Computed values

UPtAs (P63/mmc) by DFT (r2SCAN) → energy liberated by reaction with solid H2O 1.95 eV per molecule
U4P5S3 (I4mm) by DFT (r2SCAN) → energy liberated by reaction with solid H2O 0.88 eV per molecule
FeU2N2 (I4/mmm) by DFT (r2SCAN) (remark: the crystal is unstable) → energy liberated by reaction with solid H2O 3.48 eV per molecule
Ge₂U (Cmmm) by DFT (r2SCAN) → energy liberated by reaction with solid H2O 2.74 eV per molecule